Calculated properties

formula	symmetry	case	functional	remark	substitution energy [eV]
ferroelectric lithium metatantalate	-	point defect S_O, 1/24 substitution	r2SCAN+D3(BJ)-ATM	doubtful: the cell isn't fully relaxed	4.5
LiZrPdIn	F-43m	point defect Cd_In, 1/8 substitution	r2SCAN+rVV10+SOC	-	1.2
phi-AgIn2	-	point defect Bi_Ag, 1/8 substitution	DFT (r2SCAN)	-	0.9
V6W5Mo	C2/m	point defect Ta_W (site 2 of 3), 1/10 substitution	MACE-MPA-0 (machine-learned potential)	-	0.2
Zr8C3N2	C2/m	point defect P_C (site 2 of 2), 1/6 substitution	DFT (PBEsol)	-	0.6
Ba4Hf3S10	I4/mmm	point defect Bi_Hf (site 2 of 2), 1/6 substitution	DFT (LDA)	doubtful: it includes the strain energy of another functional's geometry	5.9
fcc iridium	Fm-3m	point defect Mo_Ir, 1/27 substitution	hybrid DFT (HSE06)	-	-1.7
L12 titanium trialuminide	-	point defect Cd_Ti, 1/8 substitution	DFT (r2SCAN)	-	3.0
LN-type zinc tin trioxide	-	point defect Sc_Zn, 1/8 substitution	DFT (r2SCAN)	-	-4.0
TaWS4	Pmmn	Nb substituting for Ta, 1 in 4	r2SCAN+D3(BJ)-ATM	-	0.0
LaIrAl6	P4/mmm	Ba substituting for La, 1 in 4	DFT (PBEsol)	-	0.9
Sr2MgPd3Ge4	C222	point defect La_Sr, 1/6 substitution	DFT (r2SCAN)	-	-0.9
Au5Ag	P4/mmm	Pt substituting for Ag, 1 in 4	DFT (r2SCAN)	-	0.1
In7GaAs8	P2	point defect Sn_As (site 4 of 4), 1/16 substitution	hybrid DFT (HSE06)	doubtful	1.8
Ru7B3	P63mc	point defect Pt_Ru (site 1 of 3), 1/28 substitution	DFT (PBEsol)	-	0.2
Hf2MoRu	P4/mmm	point defect Au_Ru, 1/8 substitution	WC	doubtful: it includes the strain energy of another functional's geometry	0.3
In3AlP4	I-42m	point defect Pb_In (site 1 of 2), 1/12 substitution	PBEsol+D3	doubtful: it includes the strain energy of another functional's geometry	1.5
SnSi13	Imm2	point defect B_Si (site 1 of 7), 1/26 substitution	DFT (PBEsol)	-	0.8
ScAgZn2	F-43m	point defect Mg_Ag, 1/8 substitution	DFT (PBEsol)	-	0.5
RbC2O2	P-1	point defect N_C, 1/12 substitution	DFT (r2SCAN)	-	2.0
Mg14ZrAl	Amm2	point defect Pb_Mg (site 5 of 7), 1/28 substitution	DFT (r2SCAN)	-	-0.2
EuAgP	P63/mmc	point defect Bi_P, 1/8 substitution	MACE-MPA-0 (machine-learned potential)	-	1.1
CdZnO2	Cmmm	point defect Al_Cd, 1/8 substitution	DFT (PBEsol)	-	-4.3
TaNi5	F-43m	point defect Fe_Ni (16-fold site), 1/20 substitution	DFT (PBEsol)	-	0.6